DFT results

- the aqueous cleavage of the Zr-O bond of Zr(OSiH3)2(OH)-OSiH3 (a cluster model of a silicate of Zr) by OH⁻, 3 further explicit waters, etchant at 1 mol/L, hydrolysis: LC-ωPBE-D3(BJ)/SMD//B3LYP-D4 (remark: this method missed its lab check; the vibrations don't confirm a saddle; includes the metal's uptake of water; the metal may hold too few waters; forms with a further bridge, which can be much lower, were left out) Gibbs energy of the transition state relative to the separated reactants (Zr-O breaks, 25 °C) -10.3 kJ/mol
- the aqueous cleavage of the Hf-O bond of HfF3-OSi(OH)3 (a cluster model of a silicate of Hf) by acid hydrolysis with H3O⁺, 3 further explicit waters, etchant at 1 mol/L, hydrolysis: LC-ωPBE-D3(BJ)/SMD//B3LYP-D4 (remark: this method missed its lab check; includes the metal's uptake of water; the metal may hold too few waters; forms with a further bridge, which can be much lower, were left out) Gibbs energy of the transition state relative to the separated reactants (Hf-O breaks, 25 °C) -29.5 kJ/mol
- the aqueous cleavage of the Ta-O bond of TaO(OH)2-OTaO(OH)2 (a cluster model of Ta2O5) by water, 2 further explicit waters, in pure water, hydrolysis: LC-ωPBE-D3(BJ)/SMD//B3LYP-D4 (remark: this method missed its lab check; in ωB97M-V/SMD it lies below a neighboring minimum, so is no barrier from that side; includes the metal's uptake of water; the metal may hold too few waters; forms with a further bridge, which can be much lower, were left out) Gibbs energy of the transition state relative to the separated reactants (Ta-O breaks, 25 °C) -16.4 kJ/mol
- aqueous oxidation of the Si-Ge bond of SiH2-Ge on an edge of a ten-atom cage cut from silicon and capped with H, as on a (100) face, with Si elsewhere (a cluster model of SiGe) by peracetic acid, single-step oxidation in 1 M etchant, 3 extra water molecules treated explicitly: ωB97M-V/SMD//B3LYP-D4 (remark: this method missed its lab check; a structure keeps a stray imaginary mode) Gibbs energy of the transition state relative to the separated reactants (Ge-O forms, Si-O forms, Si-Ge breaks, O-O breaks and H transfer, 25 °C) 116.5 kJ/mol